Simulation summary

CoNi$_{2}$Cu in P4mm, No. 99 (-3% biaxial strain in the (001) plane) was studied in MACE-MPA-0 (machine-learned potential), where its energy relative to the unstrained structure equals 17.29 meV atom⁻¹ and its average in-plane stress (σ$_{xx}$ + σ$_{yy}$)/2 (tensile > 0) equals -8.822 GPa.
Within DFT (PBEsol), Sc$_{5}$InN$_{6}$ in C2/m, No. 12 (+1% biaxial strain in the (100) plane) is found to have an energy relative to the unstrained structure of 3.024 meV atom⁻¹ and an average in-plane stress (σ$_{xx}$ + σ$_{yy}$)/2 (tensile > 0) of 4.430 GPa.
Within PET-OMAD-S+D3(BJ) (machine-learned potential), ordered Ge$_{0.5}$Si$_{0.5}$O$_{2}$ in P2$_{1}$/c, No. 14 (+2% uniaxial strain along [001], other dimensions held) is found to have an energy relative to the unstrained structure of 4.602 meV atom⁻¹ and a uniaxial stress (+ tensile, − compressive) of 8.564 GPa.
CsCdI$_{2}$Br in Pmmm, No. 47 (+1.2% uniaxial strain along [010]) was studied in DFT (LDA), where its energy relative to the unstrained structure equals 0.812 meV atom⁻¹ and its uniaxial stress (+ tensile, − compressive) equals 0.586 GPa.